| Crystal | Symmetry | Case | Theory | Relative energy vs. the P1 ordering with 71% heteroatomic pairs [meV/atom] |
|---|---|---|---|---|
| AlGaSTeSe | P1 | P1-type order, 43% pairs of dissimilar atoms | DFT-r2SCAN | 5.243 |